Calculated properties

Within r²SCAN, Mg2V2O7 in C2/c is found to have a rigidity modulus of 35 GPa and a modulus of elasticity of 88 GPa.

Ruddlesden-Popper Ba2SnO4 in #139 was studied in r2SCAN+rVV10, where its rigidity modulus equals 57 GPa and its modulus of elasticity equals 147 GPa.

Pb15TiO17 in #25 was studied in r2SCAN+rVV10, where its rigidity modulus equals 22 GPa and its modulus of elasticity equals 55 GPa.

Within r²SCAN, YPd4Au3 in #51 is found to have a rigidity modulus of 39 GPa and a modulus of elasticity of 107 GPa.

Within r²SCAN, FeCo4Ni7 in P-1 is found to have a rigidity modulus of 104 GPa and a modulus of elasticity of 268 GPa.

Within r²SCAN, YFe8Al4 in #139 is found to have a rigidity modulus of 64 GPa and a modulus of elasticity of 164 GPa.

Within r2SCAN+U, Mg11Mn2O13 in #71 is found to have a rigidity modulus of 120 GPa and a modulus of elasticity of 290 GPa.

Within r²SCAN, Mn4C in #221 is found to have a rigidity modulus of 94 GPa and a modulus of elasticity of 216 GPa.

Within r²SCAN, CaCu3Ni4O12 in Im-3 is found to have a rigidity modulus of 103 GPa and a modulus of elasticity of 267 GPa.

Lu2Se2S in Immm was studied in r2SCAN+rVV10, where its rigidity modulus equals 35 GPa and its modulus of elasticity equals 86 GPa.

Ni4Zn in #87 was studied in r²SCAN, where its rigidity modulus equals 85 GPa and its modulus of elasticity equals 223 GPa.

Ti8N5 in #115 was studied in r²SCAN, where its rigidity modulus equals 105 GPa and its modulus of elasticity equals 271 GPa.

Within r²SCAN, Bi6SbO12 in #148 is found to have a rigidity modulus of 27 GPa and a modulus of elasticity of 74 GPa.

Ta3Mn7FeAl in #156 was studied in r²SCAN, where its rigidity modulus equals 100 GPa and its modulus of elasticity equals 241 GPa.

Fe13Ge2 in #2 was studied in r²SCAN, where its rigidity modulus equals 75 GPa and its modulus of elasticity equals 196 GPa.

Hf3Pt3Sb4 in I-43d was studied in r²SCAN, where its rigidity modulus equals 54 GPa and its modulus of elasticity equals 143 GPa.

Within r²SCAN, Hf3TiC4 in #166 is found to have a rigidity modulus of 190 GPa and a modulus of elasticity of 454 GPa.

WSi in #198 was studied in r²SCAN, where its rigidity modulus equals 143 GPa and its modulus of elasticity equals 359 GPa.

Within r²SCAN, Ba2CaCu2HgO6 in #123 is found to have a rigidity modulus of 34 GPa and a modulus of elasticity of 90 GPa.

Within r²SCAN, Co4Al5Si in #12 is found to have a rigidity modulus of 91 GPa and a modulus of elasticity of 229 GPa.

Ca2ZrTiSi2O10 in #2 was studied in r²SCAN, where its rigidity modulus equals 71 GPa and its modulus of elasticity equals 180 GPa.

Within r²SCAN, TiGe in #62 is found to have a rigidity modulus of 78 GPa and a modulus of elasticity of 197 GPa.

Within r²SCAN, ScMoSi in #62 is found to have a rigidity modulus of 92 GPa and a modulus of elasticity of 230 GPa.

Within r²SCAN, La2SnTe in #15 is found to have a rigidity modulus of 28 GPa and a modulus of elasticity of 72 GPa.